DFT results

We ran r2SCAN+rVV10 on nitrogen substituting for oxygen ($\mathrm{N_{O}}$) (site 4 of 5) in HfWO$_5$ (space group #6) (10% N substitution) (remark: doubtful) and found that its density of states within about 0.4 eV of the Fermi level is 0.195 states/eV per atom.
We ran DFT (LDA) on the (001) surface of alpha-cristobalite SiO2 (space group P41212) (10.3 Å film) and found that its mean distance to the nearest neighbour is 1.590 Å, its distance between the film's outermost nuclei is 9.169 Å and its shortest distance between two atoms is 1.519 Å.
When Sc$_2$Ge$_2$Te$_5$ (space group #164) is calculated with DFT-PBE, the calculated widest gap near the Fermi level is 0.632 eV and the calculated gap between filled and empty levels is 0.632 eV.
We ran DFT-PBEsol on ZrC (space group #139) and found that its density of states within about 0.4 eV of the Fermi level is 0.164 states/eV per atom, its Drude plasma energy (mean over directions) is 3.173 eV, its Drude plasma energy (in the basal plane) is 3.180 eV, its resistivity times mean free path, ρλ (mean over directions) is 31.51 10⁻¹⁶ Ω m², its resistivity times mean free path, ρλ (in the basal plane) is 31.62 10⁻¹⁶ Ω m² and its resistivity times mean free path, ρλ (along c) is 31.30 10⁻¹⁶ Ω m².